{"formula": "α-quartz SiO2", "case": "native O interstitial, charge +1, spin 1/2, about C1 symmetry, nucleus: O with 1 O at 1.31 Å and 1 Si at 1.78 Å, with the most spin", "xc": "HSE06", "integrated p spin density inside the atomic PAW sphere [electrons]": 0.397}
{"formula": "interstitial H in amorphous In-Ga-Zn-O with an In:Ga:Zn atomic ratio of 2:2:1", "case": "168-atom sample no. 5", "xc": "HISS", "remark": "a learned potential made the glass; not checked against measurements", "(+1/-1) transition level below the conduction band minimum (most stable site for each charge state, hydride only for charge -1) [eV]": -0.52, "energy of the conduction band minimum relative to the (+1/-1) transition level, between each charge state's most favourable site [eV]": -0.51}
{"formula": "InGaZnO4", "sg": "P2/m, monoclinic", "case": "Fe substitutional on Ga, Ga and Zn ordered in rows, charge +1, spin 2, about Cs symmetry, nucleus: In with 6 O at 2.13 to 2.33 Å, 3.66 Å from the atom with the most spin, mean of 2 alike", "xc": "PBEsol on HSE06 geometries", "remark": "the sign means little, as η is near 1", "indium-115 quadrupole coupling constant eQV_zz/h [MHz]": 180}
{"formula": "a-InGaZnO (In:Ga:Zn = 1:3:2)", "case": "O atom (bonded to 1 In and 2 Ga; 2.85 Å from the defect) at an O vacancy holding two H (charge 0; as two H on metals; the missing O was bonded to 2 In and 1 Ga; nearest metals In at 1.8 Å, Ga at 1.8 Å, In at 2.3 Å, Ga at 3.1 Å and Ga at 3.2 Å)", "xc": "r2SCAN", "remark": "such values missed their lab check; a learned potential made the glass", "oxygen-17 quadrupolar coupling C_Q [MHz]": 4.82, "electric-field-gradient (EFG) asymmetry η": 0.31}
{"formula": "Cu", "sg": "Fm-3m", "case": "Mg-C pair (Mg on Cu's site and interstitial C), 108-site supercell", "xc": "r2SCAN", "remark": "not checked against measurements; only an order of magnitude, with no vibrational entropy", "log₁₀ K_eq for the pairing reaction X + Y ⇌ XY at 100 °C (dilute limit, concentrations normalized per host atom)": 2.8, "log₁₀ K_eq for the pairing reaction X + Y ⇌ XY at 400 °C (dilute limit, concentrations normalized per host atom)": 2.1}
{"formula": "4H-SiC (P63mc) with P on 2.08% of the C sites (1.0×10²¹ cm⁻³)", "case": "periodic array of neutral dopants, site beside 4 Si (hexagonal), at the undoped r2SCAN lattice, site symmetry 3m", "xc": "r2SCAN", "remark": "not checked against measurements; another form is close in energy, and other methods may prefer it", "change in the Fermi level's height above the CBM on including SOC (rigid bands of the undoped host filled with as many electrons) [eV]": 0.000}
{"formula": "conversion of surface-bound cyclo[C(CHC)CHCCHCHCH] to cyclo[C(CHC)CCCHCHCH] by O adatoms, with OH* as co-product, on Ru(10-11)", "xc": "RPBE//rev-vdW-DF2", "remark": "not checked against measurements", "ΔE_r (each adsorbed species calculated separately) [eV]": 0.43}
{"formula": "surface decomposition of SiBr2Cl* to SiBr2* + Cl* on the Si termination of TiSi2(111) in the C54 phase", "xc": "RPBE//rev-vdW-DF2", "forward activation barrier from the adsorbed reactant [eV]": 0.14}
{"formula": "freestanding HfO2 membrane with (-101) faces and 8 cation layers, derived from the monoclinic P21/c polymorph", "case": "with 1 × (3 O replaced by 2 N) on each face per 35 Å² cell", "xc": "r2SCAN+rVV10", "remark": "not checked against measurements", "mean cation q_Bader (cation layer 1 from the surface, two-face average) [e]": 2.49, "mean cation q_Bader (cation layer 2 from the surface, two-face average) [e]": 2.55, "mean cation q_Bader (cation layer 3 from the surface, two-face average) [e]": 2.63, "mean cation q_Bader (cation layer 4 from the surface, two-face average) [e]": 2.66}
{"formula": "amorphous ternary oxide containing indium and gallium in a mole ratio of 1 to 1", "case": "O atom (neighbours In at 2.10 Å (which has 5 O), In at 2.22 Å (6 O), In at 2.30 Å (5 O), In at 2.35 Å (6 O); 2.99 Å from the defect) at an O vacancy holding one H (charge +1; as H on metal; the missing O was bonded to 2 In and 1 Ga; nearest metals In at 1.8 Å, In at 2.0 Å, Ga at 2.8 Å, In at 3.6 Å and Ga at 3.7 Å)", "xc": "LAK ΔSCF on r2SCAN geometries", "remark": "not checked against measurements; a learned potential made the glass; includes a lasting rearrangement of the glass; without the cell's charged background, about 0.2 eV higher per unit of positive charge", "O 1s BE shift vs. mean O BE of the defect-free film [eV]": -0.20}
{"formula": "TS3 structure on the aqueous-phase pathway for Si–Ge scission of SiH(SiH3)2-GeH3 (a molecular model of SiGe) by the OH⁻ anion", "case": "3 further explicit waters, etchant at 1 mol/L, associative path; at this point: H transfer", "xc": "B3LYP-D4/C-PCM", "Si–Ge_LG distance (LG: leaving group) [Å]": 4.062, "imaginary frequency magnitude [cm^-1]": 1361}
{"formula": "bare Mo(110)", "case": "reaction WF6 → WF5* + F*, 1.12 nm² cell, gas at 10 Pa", "xc": "transition-state theory on r2SCAN+rVV10", "remark": "this method missed its lab check on sticking probabilities; a higher saddle may lie on the way; a lower path may exist; the adsorbed molecule has a nearly broken bond", "activation energy for reaction out of the adsorbed state from the Arrhenius equation at 250 °C [eV]": 0.68, "log10 of the pre-exponential factor for the reaction from the adsorbed state in s⁻¹ at 250 °C": 12.7, "log k (base 10, k in s⁻¹) for the surface reaction from the adsorbed state at 250 °C": 6.2, "log10 of the forward rate per site in s⁻¹ at 250 °C, ignoring the reverse reaction": 4.1}
{"formula": "reaction WCl5(g) + 9/2 SiH2Cl2(g) → WSi2(s) + 5/2 SiCl2(g) + 9 HCl(g)", "xc": "r2SCAN+rVV10//rev-vdW-DF2", "remark": "this method missed its lab check, putting depositions too far uphill", "reaction energy (electronic) [eV]": 7.11, "Gibbs reaction energy at 200 °C, all gases at 1 bar each [eV]": 3.13, "Gibbs reaction energy at 300 °C, all gases at 1 bar each [eV]": 2.36, "Gibbs reaction energy at 400 °C, all gases at 1 bar each [eV]": 1.59}
{"formula": "uncovered (111) face of rhodium", "case": "C atom (bonded to H and 2 C, and to Rh of the surface; one of 4 alike) of intact adsorbed benzotriazole, coverage 1.01 per nm²", "xc": "RPBE ΔSCF on r2SCAN+rVV10 geometries", "remark": "not checked against measurements", "core-level C 1s binding-energy shift (relative to C bonded to H and 2 C in gaseous benzotriazole, 1.38 and 1.39 Å from its heavy neighbours, after adding the adsorbate-free surface's work function) [eV]": -1.31}
{"formula": "gas-phase negative-ion formation process BN + e⁻ → B⁻ + N", "case": "parent molecule: boron mononitride", "xc": "r2SCAN-D4//ωB97X-D3(BJ)", "remark": "not checked against measurements", "0 K thermochemical threshold energy [eV]": 4.22}
{"formula": "mono-H-terminated Si(111), one H per top-layer Si", "case": "etch step (*Si)GeI3 + H(g) → *Si• + GeHI3(g) (H• breaking the last Ge-Si back bond, from the Ge side), 1.15 nm² cell", "xc": "HSE06-D3(BJ)//r2SCAN+rVV10", "remark": "not checked against measurements", "binding energy of the reactant on the surface before reaction (negative if bound) [eV]": -0.02, "reaction energy ΔE = E(separated products) − E(separated reactants) [eV]": -0.09}
{"formula": "Sn-doped wurtzite ZnO with Sn on 4.17% of cation sites and charge-compensating vacancies on 4.17% of cation sites", "case": "stress-free, one quasi-random Zn44Sn2O48 cell", "xc": "LDA", "remark": "not checked against measurements", "unit-cell dimension a [Å]": 3.217, "c [Å]": 5.085}
{"formula": "t-Hf0.5Zr0.5O2:Mg (P42/nmc) with 6.25% Mg on the cation sublattice and 3.12% charge-compensating V_O on the O sublattice", "case": "clamped to the polar phase's (001) plane at +2% biaxial strain, in its own lowest orientation, one quasi-random Hf15Zr15Mg2O62 cell", "xc": "r2SCAN+rVV10", "remark": "the tetragonal cell is distorted, and is tetragonal only on average", "calculated density [g/cm3]": 7.670, "effective polar phonon wavenumber [cm^-1]": 218}
{"formula": "gas-phase dissociative ionization e⁻ + MgH(iPr) → MgH⁺ + iPr + 2 e⁻", "xc": "r2SCAN-D4//ωB97X-D3(BJ)", "remark": "not checked against measurements", "0 K thermochemical threshold energy [eV]": 8.91}
{"formula": "4-layer MoSe2 with AbA CaC AbA BaB stacking", "case": "sites lettered from the bottom, anions in capitals", "xc": "HSE06 on r2SCAN+rVV10 geometries", "remark": "not checked against measurements", "mean on-site electrostatic potential of layer 2 with respect to that of layer 1 (layers labeled from the bottom) [mV]": 52.5, "mean on-site electrostatic potential of layer 3 with respect to that of layer 2 (layers labeled from the bottom) [mV]": -45.9, "mean on-site electrostatic potential of layer 4 with respect to that of layer 3 (layers labeled from the bottom) [mV]": -8.7}
{"formula": "CuAu-ordered Ga0.5Al0.5As", "case": "Li substitutional on Al, an ordered alloy", "xc": "r2SCAN", "number of unpaired electrons (q = 0)": 0.0, "number of unpaired electrons (q = -1)": 1, "number of unpaired electrons (q = -2)": 0.0, "on-site magnetic moment of Li in the -1 charge state, integrated over the PAW sphere [μB]": 0.01}
{"formula": "InAs", "sg": "F-43m, cubic", "case": "Se_As at the (111) intrinsic stacking fault, charge +1", "xc": "HSE06 on r2SCAN geometries (VASP)", "remark": "not checked against measurements; uncertain by about 0.005 eV from the potential step across the fault", "dopant segregation energy at the site closest to the fault plane, taken from the side of the polar fault with the lower dopant energy, negative values meaning segregation is favored [eV]": 0.001, "minimum segregation energy over sites near the planar fault, for the side of the polar fault on which the defect has the lower energy, negative if bound to the fault [eV]": -0.009}
{"formula": "4H-SiC", "case": "Au substitutional on Si, on the hexagonal site of Si, net spin 2 μB at charge +1 and 3 μB at charge 0", "xc": "HISS", "remark": "such values missed their lab check", "vertical optical emission energy, conduction band to defect, charge +1 before capture [eV]": 2.81, "vertical photoionization energy for electron emission from charge state 0 [eV]": 3.33, "E_em^vert (h⁺ capture, initial q = 0) [eV]": 0.35, "optical ionization energy (vertical) for hole detrapping from charge +1 [eV]": 0.87}
{"formula": "SiCl4(ads) on bare β-phase Si3N4(0001)", "case": "coverage 0.67 per nm², intact", "xc": "RPA+rSE@PBEsol//r2SCAN+rVV10", "remark": "not checked against measurements; the surface is metastable, as it has a lower form; at best metastable, as a reacted form is lower in r2SCAN+rVV10", "adsorption energy, defined as E(adsorbate/surface) − E(surface) − E(free adsorbate) [eV]": -2.72}